Calculations on cubic ZnTe (zinc telluride) [F-43m, #216] (in tension along [100], other stresses relaxed) with DFT (r2SCAN) (remark: past the first instability in r2SCAN) yield a dilatation at 45% applied strain in tension of 21.7 % and a dilatation at 47.5% applied strain in tension of 20.8 %. With DFT (PBEsol), we obtain for Ge- and Ti-codoped o-Hf0.5Zr0.5O2 (Pca2₁), Ge at 3.12% and Ti at 3.12% of the cation sublattice (stress-free, one quasi-random Hf15Zr15GeTiO64 cell, uniform polarization reversal with the polar and spacer layers swapping roles) (remark: not checked against measurements; another path to the same state is lower) a ferroelectric switching energy barrier of 64.2 meV per formula unit. With PBEsol on HSE06 geometries, we obtain for the point defect Ag_Al in corundum (alumina) (charge 0, spin 1, about C3 symmetry, nucleus: Al with 6 O at 1.86 to 1.99 Å, 2.72 Å from the atom with the most spin) an aluminum-27 nuclear quadrupole coupling eQV_zz/h of 3.12 MHz and a Voronoi spin population of the atom of -0.003 electrons. Calculations on an ordered monolayer of the carboxylic acid C12H22O2 (R-COOH → RCOO* + ½ H2, R = undec-10-enyl) on clean Ag(111) (4.63 molecules per nm², 1 per cell) with optB88-vdW on rev-vdW-DF2 geometries (remark: not checked against measurements) yield an energy change per molecule on reaction of the gas with the uncoated surface (negative if energy is released) of -1.51 eV. With transition-state theory on r2SCAN+rVV10, we obtain for the reaction Si-O + HF → Si-F + H-O of one molecule with one Si-O bond in amorphous CaMgSi2O6 (at one 1.6 Å bond picked for a low transition state, with the attacked Si bonded to 4 O, and the leaving O to 1 Si and 2 Ca at angles of 94° and 134° to the bond) (remark: not checked against measurements; a learned potential made the glass; other bonds change too; may be several orders of magnitude too high; the search is unsure in glasses with a metal; includes the molecule's move from another atom, where it may react more easily; rough, as the saddle's unstable mode wasn't resolved; the attacked bond doesn't fully break; no tunnelling or back reaction) a log10 of the rate constant in s⁻¹ from the pre-reaction complex at 25 °C of 1.9. With PBEsol on r2SCAN+rVV10 geometries, we obtain for an unsupported 6-cation-layer ZrO2 (101) slab cleaved from the tetragonal P42/nmc phase (indexed on a 3.6 × 3.6 × 5.2 Å cell, bare, doped with 1 Ta for Zr and 1 N for O per 45 Å² cell, dopants in the second cation layer) (remark: the same calculation in r2SCAN+rVV10 missed its lab check) a Ta segregation energy relative to the central layer of the film, negative for favorable segregation of -0.184 eV per Ta. Calculations on Ga on Zr's site next to Ti on Zr's site in monoclinic ZrO2 [P21/c] (charge 0, spin 1/2, about C1 symmetry, nucleus: O with 3 Zr at 2.05 to 2.15 Å, 2.66 Å from the atom with the most spin) with PBEsol on HSE06 geometries (remark: a lower, rearranged state exists) yield a ¹⁷O isotropic hyperfine coupling constant of -2.08 MHz, a ¹⁷O dipolar hyperfine coupling T (A∥ = a_iso + 2T) of -5.23 MHz, a CQ(¹⁷O) of -0.73 MHz and a Voronoi spin population of the atom of 0.031 electrons. Calculations on Ca on Ti's site in tetragonal BaTiO3 [P4mm] with DD-RSH-CAM (remark: the perfect host is probably unstable at 0 K) yield a Ca–O nearest-neighbour bond length for charge 0 of 2.20 Å, an off-center displacement of Ca (charge state 0) of 0.20 Å, a Ca–O nearest-neighbour bond length for charge -1 of 2.21 Å, an off-center displacement of Ca (charge state -1) of 0.10 Å, a Ca–O nearest-neighbour bond length for charge -2 of 2.21 Å and an off-center displacement of Ca (charge state -2) of 0.10 Å. With r2SCAN with semicore states, we obtain for an In atom (bonded to 6 O at 2.08 to 2.61 Å) in amorphous indium gallium zinc oxide with an atomic ratio of In:Ga:Zn = 3:1:1 (defect-free, quenched sample 7) (remark: such values missed their lab check, which had only other elements; a learned potential made the glass) a C_Q (e²qQ/h) of ¹¹⁵In of 302 MHz. Calculations on an O vacancy near the interface of amorphous Al2O3 on SnO(001) (3.8 Å into the amorphous Al2O3 from interface 2, at a site bonded to 3 Al) with HSE06+D3(BJ) (remark: one site in one model; one charge is only metastable; this method missed its lab check) yield a Fermi level position above the SnO VBM where the stable charge state changes between +1 and 0 of -0.33 eV, a thermodynamic transition level (+1/0), energy below the conduction band edge of SnO of 0.57 eV, a +1/0 trap level above the valence band edge of amorphous Al2O3 of 3.04 eV and an energy from the +1/0 transition level up to the amorphous Al2O3 CBM of 2.40 eV. Calculations on a nearest-neighbor C_Si–Mg_Si pair in alpha-quartz silica [P3221, #154] (in its lowest form at each charge) with DD-r2SCAN (remark: not checked against measurements) yield a lowest principal value of the defect elastic dipole, q = -2, Fermi energy at the valence-band maximum (expansion positive) of -5.5 eV, an intermediate principal double-force moment of the defect (elastic dipole, positive = expansive), charge -2, Fermi level at the top of the valence band of -3.5 eV and an elastic dipole tensor, max. principal value (q = -2, EF at VBM, > 0 for expansion) of 4.0 eV. Calculations on the reaction SiBr3N(CH3)2* → SiBr2N(CH3)2* + Br* on Si-terminated HfSi(210) (axes b < c < a) with r2SCAN+rVV10//rev-vdW-DF2 (remark: not checked against measurements; a bond is so stretched that an adsorbate may be little more than its pieces) yield a surface reaction energy ΔE, each adsorbate in its own cell of -1.62 eV. Calculations on the gas-phase abstraction NbH3Cp2 + O → NbH2Cp2 + OH with PW6B95-D3(BJ) on a saddle from the learned potential OrbMol-v2 (remark: not checked against measurements; DFT didn't confirm this saddle) yield a triplet-path TS energy relative to the isolated reactants (electronic, no ZPE) of -9.4 kJ/mol. With rev-vdW-DF2, we obtain for cyclo[C(CH2O)CHCHCHCH]_ad + O_ad → cyclo[C(CHO)CHCHCHCH]_ad + OH_ad on the (111) surface of Pt (remark: not checked against measurements) a surface reaction energy ΔE, each adsorbate in its own cell of -0.46 eV. Calculations on the reaction AlH3(N(CH3)3)* → AlH2(N(CH3)3)* + H* on Rh(111) precovered with 2.5 Me-amd per nm² (1.57 nm² cell, Me-amd: N,N'-dimethylacetamidinate) with harmonic transition-state theory on r2SCAN+rVV10//rev-vdW-DF2 (remark: the same calculation in rev-vdW-DF2 missed its lab check on clean surfaces' barriers; it may split as it lands; the slab's lower magnetic state isn't used; may be too fast, as any rise to the separated fragments isn't counted) yield a log10 k_fwd (s⁻¹) at 200 °C of 12.1, a log10 k_fwd (s⁻¹) at 300 °C of 12.2 and a log10 k_fwd (s⁻¹) at 400 °C of 12.3. Calculations on TaF5* dissociation to TaF4* + F* on the (110) face of Al-terminated Al3Ta carrying 5.0 C2H5 per nm² (1.4 nm² cell) with r2SCAN+rVV10//rev-vdW-DF2 (remark: the same calculation in rev-vdW-DF2 missed its lab check on clean surfaces' barriers; the layer rearranges into a higher form than its reference, and a lower one may exist) yield a transition-state energy relative to the adsorbed reactant of 0.19 eV, an apparent activation energy relative to the gas-phase reactant of -1.02 eV and a change in transition-state energy from the clean surface, with both energies relative to the gas of 1.41 eV. With DFT (r2SCAN), we obtain for Ga migration by the interstitial mechanism in rhombohedral LaAlO3 [R-3c] (path: the lowest for long-range travel along one line, charge +3) (remark: not checked against measurements) a diffusion barrier of 0.68 eV. With LAK on r2SCAN geometries, we obtain for an O atom (bonded to 2 Ga and 1 Zn; 3.11 Å from the defect) at interstitial H (charge +1; as a hydroxyl; nearest metals Ga at 2.4 Å, Zn at 2.6 Å, Ga at 2.6 Å, Zn at 3.1 Å and Ga at 3.1 Å) in a-GaZnO (Ga:Zn = 5:1) (remark: such values missed their lab check; a learned potential made the glass; includes a lasting rearrangement of the glass) a ¹⁷O NMR quadrupolar coupling parameter C_Q of 5.61 MHz. Calculations on the point defect Fe_Pd in hexagonal Pd2Si (palladium silicide) [P-62m, #189] (the lowest of the inequivalent sites) with PBEsol on r2SCAN geometries (remark: not checked against measurements) yield a dissolution energy of Fe with elemental bulk Fe and Pd as reference states of 1.48 eV. Calculations on an In atom (bonded to 6 O; 3.65 Å from the defect) at an O vacancy holding two H (charge +2; as one H on metal and a hydroxyl; the missing O was bonded to 2 In and 2 Zn; nearest metals Zn at 1.9 Å, In at 2.1 Å, Zn at 2.6 Å, In at 3.0 Å and In at 3.6 Å) in amorphous In-Zn oxide (In:Zn = 1:1) with DFT (r2SCAN) (remark: not checked against measurements; a learned potential made the glass; without the cell's charged background, about 0.2 eV higher per unit of positive charge; with the core hole its sign may differ) yield an initial-state In 1s core-level binding energy shift relative to the In average in the defect-free film of -0.16 eV and an initial-state contribution to the In 1s binding energy shift, referenced to the same atom with no defect present of -0.06 eV. Calculations on an O atom (bonded to 1 Ga and 3 Zn; 2.92 Å from the defect) at interstitial H (charge +1; as a hydroxyl; nearest metals Ga at 2.4 Å, Zn at 2.6 Å, Zn at 2.7 Å, In at 2.7 Å and Ga at 3.0 Å) in amorphous In-Ga-Zn oxide (In:Ga:Zn = 2:1:3) with HSE06 on r2SCAN geometries (remark: such values missed their lab check; a learned potential made the glass; the sign means little, as η is near 1) yield a ¹⁷O NMR quadrupolar coupling parameter C_Q of -2.05 MHz. Calculations on the attack of aqueous OH⁻, accompanied by N(CH3)4⁺, that breaks the Ge–Ge bond of the Ge cluster model Ge(GeH3)3-GeH3 (3 further explicit waters, etchant at 1 mol/L, its parts already together, direct path with no adduct) with PBE0-D3(BJ)/SMD//B3LYP-D4 (remark: this method missed its lab check; the change with temperature is unreliable; ωB97M-V's barriers for Ge and SiGe are far above those from measured etch rates) yield a log10 k (Eyring, per bond, k in s⁻¹, 80 °C, 1 M preassociated etchant) of -4.5. With rev-vdW-DF2, we obtain for an ordered monolayer of the amine C10H6F17N (R-NH2 → RNH2*, R = 1H,1H,2H,2H-perfluorodecyl) on bare tetragonal SrTiO3(001), SrO-ended (3.3 molecules per nm², 1 per cell) (remark: this kind of calculation missed its lab check; such changes were mostly too negative) a vacuum level shift ΔE_vac on coating, excluding band bending of -0.35 eV. Calculations on the reaction Ru(chd)(CO)3* → Ru(chd)(CO)2* + CO* on Al-terminated RuAl(100) precovered with 1.2 chd per nm² (1.61 nm² cell, chd: 1,3-cyclohexadiene) with harmonic transition-state theory on rev-vdW-DF2 (remark: this method missed its lab check on clean surfaces' barriers; the saddle has no imaginary mode on a rigid slab; any barrier to entering the layer is left out; DFT didn't follow the whole path; may be too fast, as any rise to the separated fragments isn't counted) yield a log10 of the reactive sticking probability at 300 °C, assuming no blocking by the layer of -3.6.